First-principles data

## a-InGaZnO4 (cooling rate 270 K/ps), In atom (bonded to 6 O; 2.33 Å from the defect) at an O vacancy holding two H (charge +2; as one H on metal and a hydroxyl; the missing O was bonded to 1 In, 1 Ga and 2 Zn; nearest metals Ga at 1.8 Å, Zn at 2.1 Å, In at 2.3 Å, Zn at 2.5 Å and Zn at 3.3 Å)
r2SCAN results
remark: such values missed their lab check, which had only other elements; a learned potential made the glass
¹¹⁵In NQCC (C_Q): 191 MHz
quadrupole asymmetry parameter η: 0.21